* polar orthorhombic hafnium oxide in No. 29, V(O)-Ti(Hf), charge -2, spin 1, on the O site with 4 Hf at a mean 2.18 Å, about C1 symmetry, nucleus: Hf with 7 O at 2.05 to 2.23 Å, 3.5 Å from the atom with the most spin: HSE06 (remark: hardly checked against measurements for such a metal; the electron may be partly the host's own; the isotropic part lacks core polarization) ¹⁷⁷Hf A-tensor eigenvalue of smallest magnitude 4.70 MHz, intermediate-magnitude principal value of the ¹⁷⁷Hf hyperfine tensor 5.04 MHz, ¹⁷⁷Hf principal hyperfine coupling constant (largest in magnitude) 5.30 MHz